First-principles data

formula & symmetry & system & method & remark & result \\
\hline
GaN & P6_3mc & Ga primary knock-on atom (PKA), wurtzite structure, bonded to 4 N, 192-atom cell at 0 K, kicked about 3° off the line of one of its bonds, towards that neighbour, 3° from pointing at a bonded neighbour, 108° from the c axis, on a line that passes 0.1 Å from the N atom 1.9 Å ahead, one trajectory after a recoil of 27.1 eV & r2SCAN molecular dynamics & - & primary knock-on atom (PKA) kinetic energy Ek at a simulation time of 5.2 fs 23.77 eV; primary knock-on atom (PKA) kinetic energy Ek at a simulation time of 7.81 fs 18.48 eV; primary knock-on atom (PKA) kinetic energy Ek at a simulation time of 11.68 fs 10.91 eV; primary knock-on atom (PKA) kinetic energy Ek at a simulation time of 17.33 fs 6.83 eV; primary knock-on atom (PKA) kinetic energy Ek at a simulation time of 26.34 fs 4.08 eV; primary knock-on atom (PKA) kinetic energy Ek at a simulation time of 39.35 fs 1.59 eV \\
gaseous MoO2(acac)I & - & acac: acetylacetonate & ωB97X-D3(BJ) & - & net dipole moment 7.92 D \\
otherwise adsorbate-free GaAs(110) surface & - & reaction H* + H* → H2(g) (recombinative desorption) at two bonded surface atoms (Ga-H and P-H), 1.35 nm² cell & r2SCAN+rVV10 & - & E_ZPE(TS) − E_ZPE(initial state) -0.10 eV; ZPE correction to the reaction energy, with separated products as the final state -0.14 eV \\
a single W adatom on Ir(110) & - & - & transition-state theory on RPBE with PBEsol's prefactor & the same calculation in r2SCAN+rVV10 missed its lab check on barriers; the prefactor is assumed, and may be tenfold off & exchange rate per path with a surface atom at 25 °C 0.096 s⁻¹; exchange rate per path with a surface atom at 100 °C 43 s⁻¹; exchange rate per path with a surface atom at 250 °C 45000 s⁻¹; exchange rate per path with a surface atom at 400 °C 2.1e+06 s⁻¹ \\
pristine (101) facet of anatase TiO2 & - & surface Ti atom (bonded to 5 O, and to F of the adsorbate; 0.9 Å below the adsorbate-free surface's top heavy atom; one of 2 alike) beside reacted hexafluorobutadiene (rearranged), coverage 0.86 per nm² & PBEsol ΔSCF on r2SCAN+rVV10 geometries & its lab check passed, but had no case like this; its calibration, in a metal, may not carry over; other products may be lower; less sure for a transition metal in a compound & BE(Ti 2p3/2) relative to E_vac of the surface prior to adsorption (single-line experimental calibration) 462.87 eV \\
Si3H8(ads) → SiH3SiH2(ads) + SiH3(ads) on Si-terminated WSi2(112) (tetragonal phase) precovered with 12.9×10¹⁴ O atoms/cm² & - & 1.24 nm² cell & rev-vdW-DF2 & this method missed its lab check on clean surfaces' barriers; the surface itself rearranges; the layer rearranges into a higher form than its reference, and a lower one may exist; may include a further rebuilding of the surface; a lower path may have been missed; no saddle, and the path may rise further & proposed-path E_max relative to infinitely separated product adsorbates 2.91 eV; barrier along the proposed path, relative to the gas-phase reactant 2.27 eV \\
reaction Ni(CH2CHCH2)2(g) + 3 [Al(CH3)2Cl]2(g) + 5/2 H2(g) → NiAl(s) + 2 Al(CH2CHCH2)(CH3)2(g) + 3 Al(CH3)Cl2(g) + 5 CH4(g) & - & - & r2SCAN+rVV10//rev-vdW-DF2 & this method missed its lab check, putting depositions too far uphill & ΔE_elec of reaction -1.00 eV; thermodynamic driving force as ΔG of reaction at 200 °C, each gas at 1 bar -3.26 eV; thermodynamic driving force as ΔG of reaction at 300 °C, each gas at 1 bar -3.77 eV; thermodynamic driving force as ΔG of reaction at 400 °C, each gas at 1 bar -4.27 eV \\
a-In-Ga-O (cation ratio In:Ga = 2:1) & - & O atom (bonded to 1 In and 2 Ga; 3.32 Å from the defect) at interstitial H (charge -1; as H on metal; nearest metals Ga at 1.6 Å, In at 2.5 Å, In at 2.8 Å, In at 3.0 Å and Ga at 3.2 Å) & r2SCAN & not checked against measurements; a learned potential made the glass; usually not the lowest form at this charge; without the cell's charged background, about 0.2 eV higher per unit of positive charge; with the core hole its sign may differ & initial-state oxygen 1s core-electron binding energy minus its mean value in the film without defects 0.14 eV; initial-state O 1s core-level binding energy shift relative to the same atom in the defect-free structure 0.06 eV \\
Si(111) terminated with one H per outermost Si atom & - & etch step Cl2(g) → Cl (on a further Si) + Cl (on a further Si), with the surface's Si-Si and Si-Si parted, and Si-H formed (the first reaction of Cl2 near the Si-Si back bond of (*Si)SiCl3; once the site has reacted with 2 HCl), 1.15 nm² cell & HSE06-D3(BJ)//r2SCAN+rVV10 & r2SCAN+rVV10 missed its lab check on barriers; another bond may react more easily; its electronic state is in doubt & Ea from the adsorbed state 1.06 eV; transition-state energy relative to the separated reactants 0.77 eV; barrier height for the reverse reaction 1.58 eV; overall energy barrier (largest energy rise from any state to any later state) 1.06 eV \\
unsupported (0001) film of hexagonal (P-3m1) La2O3, 6 cation layers thick & - & indexed on a 3.9 × 3.9 × 6.1 Å cell, 2×2 cell, bare, doped with 1 Y for La per 53 Å² cell, dopants in the second cation layer & r2SCAN+rVV10 & this method missed its lab check & Y segregation energy relative to the slab centre (negative if favourable) -0.119 eV per Y \\
InN(0001)-(2×2)-In_ad, clean surface & - & reaction NH2N(CH3)2(g) → NH2* + N(CH3)2* (dissociative adsorption; NH2 goes to the In rest atom and N(CH3)2 to the In adatom) at an adatom and the nearest rest atom (bare In and bare In), 1.30 nm² cell & HSE06-D3(BJ)//r2SCAN+rVV10 & r2SCAN+rVV10 missed its lab check on barriers; its electronic state is in doubt; the surface has already gained unpaired spins & Ea from the adsorbed state 1.11 eV \\
gas-phase oxidative addition Ru(CH3)Cp(CO) + GeH4 → RuH(GeH3)(CH3)Cp(CO) & - & - & PW6B95-D3(BJ)//ωB97X-D3(BJ) & the same calculation in ωB97M-V missed its lab check on transition metals' reaction enthalpies & molar reaction enthalpy ΔrH at T = 298 K -136.9 kJ mol⁻¹ \\